Q: What does HSE06 on r2SCAN geometries give for an O atom (neighbours Ga at 1.87 Å (which has 4 O), Zn at 1.93 Å (4 O), In at 2.06 Å (3 O); 3.46 Å from the defect) at an O vacancy (charge +1; the missing O was bonded to 1 In, 1 Ga and 2 Zn; nearest metals In at 1.8 Å, Zn at 2.4 Å, Zn at 2.4 Å, Ga at 2.7 Å and Zn at 3.4 Å) in amorphous mixed oxide of indium, gallium and zinc in the atomic proportions 1:1:2 (remark: not checked against measurements; a learned potential made the glass; this form is never the stable one in HSE06)?
A: The ¹⁷O isotropic hyperfine coupling constant is -34.8 MHz, the principal ¹⁷O hyperfine coupling constant of smallest magnitude is -22.2 MHz, the ¹⁷O hyperfine coupling A<sub>yy</sub> (intermediate-magnitude principal value) is -22.5 MHz and the largest-magnitude principal component of the oxygen-17 hyperfine interaction is -59.6 MHz.

Q: What does HSE06 on r2SCAN geometries give for an O atom (neighbours Ga at 1.96 Å (which has 5 O), In at 2.18 Å (6 O), Zn at 2.29 Å (5 O); H at 0.990 Å; 0.99 Å from the defect) at an O vacancy holding two H (charge +1; as one H on metal and a hydroxyl; the missing O was bonded to 2 Ga and 2 Zn; nearest metals Zn at 1.7 Å, Ga at 1.9 Å, Ga at 2.3 Å, Zn at 2.5 Å and Ga at 3.4 Å) in amorphous In-Ga-Zn oxide (In:Ga:Zn = 1:3:2) (remark: not checked against measurements; a learned potential made the glass; it may ionize in a larger cell; this form is never the stable one in HSE06)?
A: The ¹⁷O isotropic hyperfine coupling constant is -66.9 MHz, the principal ¹⁷O hyperfine coupling constant of smallest magnitude is -52.5 MHz, the ¹⁷O hyperfine coupling A<sub>yy</sub> (intermediate-magnitude principal value) is -52.9 MHz and the largest-magnitude principal component of the oxygen-17 hyperfine interaction is -95.2 MHz.